Calculated properties

DFT (r2SCAN) gives a Zn atom (bonded to 4 O; 2.43 Å from the defect) at interstitial H (charge -1; as a hydroxyl; nearest metals Zn at 2.2 Å, Zn at 2.4 Å, In at 2.6 Å, In at 2.6 Å and In at 2.7 Å) in amorphous indium zinc oxide with an atomic In:Zn ratio of 1:1 (remark: such values missed their lab check; a learned potential made the glass; metals trap two of the electrons, and in HSE06 such forms are almost never as stable as charge +1; includes a lasting rearrangement of the glass) an electric quadrupole interaction constant C_Q(⁶⁷Zn) of -17.5 MHz and a quadrupole asymmetry parameter η of 0.25.

LAK on r2SCAN geometries gives a Zn atom (bonded to 4 O; 3.99 Å from the defect) at interstitial H (charge +1; as a hydroxyl; nearest metals Ga at 2.5 Å, Zn at 2.5 Å, In at 3.0 Å, Ga at 3.4 Å and In at 3.4 Å) in amorphous indium gallium zinc oxide with an atomic ratio of In:Ga:Zn = 1:4:1 (remark: such values missed their lab check; a learned potential made the glass; the sign means little, as η is near 1) an electric quadrupole interaction constant C_Q(⁶⁷Zn) of 33.6 MHz.